Computed values

compound	symmetry	functional	remark	heat of formation [eV atom⁻¹]	lab value
MgLaCu2P2	P-3m1	PET-OMat-S (machine-learned potential)	-	-0.73	-
GaPSSe3	P1	AM05	-	-0.31	-
AuGa4AlSb6	P3m1	r2SCAN meta-GGA	-	-0.16	-
TiNiAl2	P4/mmm	r2SCAN meta-GGA	-	-0.50	-
Mo3Al2Si4	C2	PET-MAD-S 1.6 (machine-learned potential)	-	-0.47	-
ZnHf4InC2	P-6m2	SCAN+rVV10	doubtful: it includes the strain energy of another functional's geometry	-0.72	-
Na2LaScSeS3	Pm	DFT (PBEsol)	-	-1.75	-
RbPI6	C2/m	HSE06 hybrid DFT	doubtful: it includes the strain energy of another functional's geometry	-0.36	-
ZrTiV4Mo6	C2/m	HSE06 hybrid DFT	-	-0.01	-
K2HgSiSe4	I-42m	DFT (PBEsol)	-	-0.76	-
GeSc4STe6	P-3m1	r2SCAN+SOC	doubtful: it includes the strain energy of another functional's geometry	-1.22	-
Li2TeBr4I2	I4/m	MACE-MPA-0 (machine-learned potential)	-	-0.91	-
TaNbFe	Imma	DFT (PBEsol)	-	-0.02	-
ordered ZnS0.4Te0.6	R3m	r2SCAN+D3(BJ)	-	-0.65	-
SbAs3O2S4	Cm	HSE06+D3(BJ)	-	-0.41	-
Pb2HgSnS4	Pmm2	DFT (PBEsol)	-	-0.40	-
TaAlF6	Fm-3m	SevenNet-l3i5 (machine-learned potential)	-	-2.78	-
YCuOTe	P4/nmm	r2SCAN meta-GGA	-	-2.06	-
Ta3Mn2	R-3m	RPA@r2SCAN	-	-0.11	-
La2Zn2Al4SiGe	Amm2	r2SCAN meta-GGA	-	-0.49	-
NbW2RuC4	Cmm2	r2SCAN+SOC	-	-0.12	-
WMo3Se4Te4	P3m1	HSE06 hybrid DFT	doubtful: it includes the strain energy of another functional's geometry	-0.47	-
MnNiPdSe6	P312	r2SCAN+rVV10	not the ground state	-0.43	-
antiferroelectric KCN	-	r2SCAN meta-GGA	-	-0.41	KCN (Fm-3m): formation enthalpy -26.9 kcal/mol (298 K)
PdNiSn	P4/nmm	r2SCAN meta-GGA	-	-0.29	-
In2AlGaAs2Sb2	Pm	PET-OMat-S (machine-learned potential)	-	-0.19	-
Sc2C	P-3m1	r2SCAN+D3(BJ)	-	-0.60	-
Ti4GeC2P	P-6m2	HSE06 hybrid DFT	doubtful: it includes the strain energy of another functional's geometry	-1.05	-
Li2ZnThTe4	P2/m	SCAN+rVV10	-	-0.91	-
TaPdIn	Cmcm	MS0	doubtful: it includes the strain energy of another functional's geometry	-0.19	-
Nb2MoRu4Rh	P4/mmm	HSE06 hybrid DFT	-	-0.17	-
ZnAlB4	Immm	SevenNet-l3i5 (machine-learned potential)	-	0.12	-